Computed values

trigonal As1 In1 O6 Si1 (P-31c, trigonal), (2-1-12) surface plane by r2SCAN meta-GGA => surface energy σ 1.52 J m-2
rhombohedral Al1 Ge1 La1 O6 Sr1 (R3, rhombohedral), Cu interstitial by the study of a defect (r2SCAN, against HSE06's band edges) => energy of formation of the defect with the Fermi energy at the gap centre, in the growth limit that favours it 5.41 eV, copper interstitial defect formation energy relative to the pure element, with the Fermi level at midgap 5.41 eV
tetragonal zinc tin nitride (P-4m2, tetragonal), start: HSE06 by GW (G₀W₀@HSE06) => computed energy gap 1.46 eV
rhombohedral Er6 Ir1 Rb7 S14 (R-3, rhombohedral) by HSE06 hybrid DFT (remark: 4f levels left out) => computed energy gap 2.87 eV
Y2Cu8InSn (P-4m2), (210) surface by r2SCAN meta-GGA => surface energy σ 1.33 J m-2
triclinic Bi3 Ga2 Ir1 O9 (P-1, triclinic) by r2SCAN+D3 => exfoliation energy per unit area 22.6 meV/Å²
tetragonal Mg4 Mn1 O5 (I4/m, tetragonal) by r2SCAN+U => bulk modulus B<sub>0</sub> 164 GPa
HfV15O40 (I4) by r2SCAN+U => heat of formation -2.33 eV per atom
Na2CdTiSe4 (Pc) by r2SCAN+rVV10 => computed energy gap 1.84 eV
cubic O3 Pa1 Tl1 (Pm-3m, cubic) by r2SCAN meta-GGA => bulk modulus B<sub>0</sub> 147 GPa
orthorhombic Fe2 P2 Th1 (Pnma, orthorhombic) by r2SCAN+rVV10 => bulk modulus B<sub>0</sub> 190 GPa
tetragonal Ga1 Li1 O4 Zn2 (I-4, tetragonal) by HSE06 hybrid DFT => atomic volume 11.3 A^3/atom
trigonal Au1 Cs3 I2 (P-3m1, trigonal) by HSEsol => atomic volume 44.0 A^3/atom
triclinic La<sub>3</sub>CmW<sub>6</sub>O<sub>24</sub> (P1, triclinic) by r2SCAN meta-GGA => atomic volume 15.0 A^3/atom
W2Re (C2/m) by r2SCAN meta-GGA => bulk modulus B<sub>0</sub> 336 GPa
monoclinic Ca1 O3 Sr2 (C2/m, monoclinic) by r2SCAN+rVV10 => heat of formation -3.10 eV per atom
orthorhombic ordered Bi<sub>2</sub>Se<sub>1.5</sub>S<sub>1.5</sub> (Pmc2<sub>1</sub>, orthorhombic) by HSE06 hybrid DFT => computed direct gap E<sub>g</sub>^dir 1.68 eV, computed SOC-corrected band gap 1.11 eV
hexagonal Ni18 Sb17 Si1 (P-62m, hexagonal) by r2SCAN meta-GGA => atomic volume 16.9 A^3/atom
tetragonal Cd4 Li8 Pb1 Sn3 Te16 (P-4m2, tetragonal) by r2SCAN+rVV10 => heat of formation -0.62 eV per atom
rhombohedral yttrium oxide chloride by r2SCAN+U, at the ground state's structure => Ce(III) 5d level depth below E<sub>C</sub> (est.) 0.54 eV
monoclinic Na1 O6 Sb1 Sr3 (C2/c, monoclinic), (0 1 0) surface plane by r2SCAN meta-GGA => surface energy σ 0.75 J m-2
tetragonal Al1 Zr8 (I4/mmm, tetragonal), face: (0 0 1) by a learned potential, on slabs that it relaxed and DFT didn't => Wulff-averaged surface energy from slabs optimized by a machine learning interatomic potential without DFT relaxation 1.88 J m-2, relative area of the predominant {hkl} family on the equilibrium crystal shape (ECS), from MLIP-optimized slabs without DFT reoptimization 34 %, Wulff shape flatness (MLIP-relaxed slabs, no DFT relaxation) 1, equilibrium morphology elongation (slabs optimised with an ML potential, not with DFT) 1, Wulff particle sphericity Ψ (surface slabs relaxed by a machine-learning force field, not DFT) 0.96, relative area of the {001} form in the equilibrium morphology (slabs optimised with a machine-learning force field, not by DFT) 10 %
MgInO(BO3) (Pnma) by r2SCAN meta-GGA => heat of formation -2.49 eV per atom
monoclinic Ca2 Co1 Mo1 O6 (P2<sub>1</sub>/c, monoclinic) by r2SCAN+U => magnetic moment 0.00 Bohr magnetons per atom